Calculated properties

Within a mean-field microkinetic model on optB88-vdW//rev-vdW-DF2 (worse than guessing on published processes), thermal ALD of Ir on Ir(111) using sequential pulses of CpIr(C2H4)2, O$_2$ and NH$_3$ (doses: 10 Pa for 2 s then 100 Pa for 10 s then 100 Pa for 10 s, with 5 s purges) (remark: this model missed its lab check; the model has no sink for the precursor's carbon, so any that stays limits growth; no growth of Ir; that may be false, as this functional puts deposition too far uphill; the outcome rests on a by-product's vapour pressure, which is very unsure) is found to have a net growth per cycle of iridium at a deposition temperature of 400 °C of -0.029 atoms/nm².